Simulation summary

Within r²SCAN, Gd5Sn3O in I4/mcm, #140 is found to have a site moments (O) of -0.05 μB.

Within r²SCAN, Na3Mn2USe6 in C2/m, #12 is found to have a site moments (Mn) of 4.42 μB and a site moments (U) of 1.54 μB.